Calculated properties

Task: estimate the DFT (PBEsol) result for ReFe6Ge6 in P6/mmm.
Answer: electronic density of states near the Fermi level (within about 0.4 eV) 0.948 states/eV per atom, degree of spin polarisation around EF -38.63 % and highest spin magnetic moment among all atomic sites 1.344 Bohr magnetons

Q: What does DFT (r2SCAN) give for Au8Ag3 in C2/m (under biaxial strain of +3% in the (001) plane, other dimensions fixed)?
A: The electronic density of states near the Fermi level (within about 0.4 eV) is 0.258 states/eV per atom, the strain energy is 25.55 meV/atom and the mean in-plane stress σ∥ (positive = tensile) is 7.074 GPa.

Q: What does MS0 give for Hf2ZrWNi2Si6 in Cm (remark: doubtful: the average over energy may be far from the value at the Fermi level itself, and can even change the other way)?
A: The electronic density of states near the Fermi level (within about 0.4 eV) is 0.518 states/eV per atom.

Task: estimate the BEEF-vdW result for NbMoSeTe3 in P-6m2.
Answer: electronic density of states near the Fermi level (within about 0.4 eV) 0.621 states/eV per atom

Task: estimate the rSCAN result for VTi2Si3C6 in P3m1.
Answer: electronic density of states near the Fermi level (within about 0.4 eV) 0.279 states/eV per atom

Q: What does LAK give for HfZrTi2Si8 in Pm?
A: The electronic density of states near the Fermi level (within about 0.4 eV) is 0.257 states/eV per atom.

Q: What does DFT (LDA) give for Fe2CoNi2Ir7 in Cmm2?
A: The electronic density of states near the Fermi level (within about 0.4 eV) is 1.243 states/eV per atom, the degree of spin polarisation around EF is 1.30 % and the highest spin magnetic moment among all atomic sites is 2.166 Bohr magnetons.

Task: estimate the DFT (PBEsol) result for Ba2Pd3As3 in Immm.
Answer: electronic density of states near the Fermi level (within about 0.4 eV) 0.392 states/eV per atom

Q: What does BLYP give for Pt2Pd8MgInGe2 in I4/mmm?
A: The electronic density of states near the Fermi level (within about 0.4 eV) is 0.556 states/eV per atom.

Task: estimate the DFT (PBEsol) result for HfMo6P4 in P-6m2 (under an applied pressure of 1.5 GPa).
Answer: electronic density of states near the Fermi level (within about 0.4 eV) 0.659 states/eV per atom

Task: estimate the r2SCAN+D3(BJ) result for NbS2 (niobium disulphide) in P6_3/mmc (uniaxially strained by -3% along [11-20], zero transverse strain).
Answer: electronic density of states near the Fermi level (within about 0.4 eV) 0.549 states/eV per atom, strain energy 10.11 meV/atom and longitudinal stress in uniaxial tension (+) or compression (−) -6.032 GPa

Q: What does DFT (r2SCAN) give for In5GaAl2N4As4 in Pm?
A: The electronic density of states near the Fermi level (within about 0.4 eV) is 0.078 states/eV per atom.